Crystal, System, Functional, Remark, Result
gaseous SbH(iPr)2⁻, "doublet, anion of: hydridodiisopropylantimony", ωB97X-D3(BJ), the ion is at best metastable, Hirshfeld charge of the antimony atom -0.12 e; Hirshfeld atomic charge of the terminal H on the Sb centre -0.11 e; Hirshfeld charge on each isopropyl ligand -0.38 e; Hirshfeld atomic spin population of antimony 0.51; spin population (Hirshfeld) of the terminal hydrogen attached to the central antimony 0.03; Hirshfeld spin population on each isopropyl ligand 0.23
gaseous SbMe2(tBu)⁺, "doublet, cation of: (tert-butyl)dimethylantimony", ωB97X-D3(BJ), -, "Hirshfeld charge of the antimony atom 0.61 e; net Hirshfeld charge of each methyl (CH3) ligand 0.07 e; Hirshfeld partial charge of the t-Bu group 0.24 e; Hirshfeld atomic spin population of antimony 0.68; Hirshfeld spin population of each methyl group bound to the central atom 0.07; Hirshfeld spin population on the 1,1-dimethylethyl ligand 0.18"